DFT results

With PBEsol on HSE06 geometries, we obtain for S on C's site next to a vacancy of Si in 4H-SiC (P63mc) (4H polytype, charge 0, spin 1, on the hexagonal site of C and the hexagonal site of Si, about Cs symmetry) (remark: such values missed their lab check; not corrected for spin contamination; values under 150 MHz may be the supercell's) an axial ZFS D$_{SS}$ from the spin-spin interaction alone of 1712 MHz and an absolute value of the rhombic ZFS parameter E (spin-spin part) of 107 MHz.